## thiospinel iron diindium tetrasulfide, +3.6% uniaxial strain along [001]
GGA-PBEsol results
DOS near EF (about ±0.4 eV): 0.388 states/eV per atom
DOS spin polarization near EF: -92.79 %
largest local spin magnetic moment μ_spin: 3.078 μ_B
strain energy Es: 5.691 meV atom⁻¹
uniaxial stress (tension positive): 2.475 GPa

## CuWSe4 (P-1)
TPSS results
DOS near EF (about ±0.4 eV): 0.478 states/eV per atom

## W₃ReS₅Se₃ (P3m1, No. 156)
optB88-vdW results
DOS near EF (about ±0.4 eV): 0.236 states/eV per atom
largest local spin magnetic moment μ_spin: 0.001 μ_B

## NbW₂MoSe₈ (Pmm2, No. 25), +1% uniaxial strain along [001]
rev-vdW-DF2 results
remark: doubtful: the average over energy may be far from the value at the Fermi level itself, and can even change the other way
DOS near EF (about ±0.4 eV): 0.268 states/eV per atom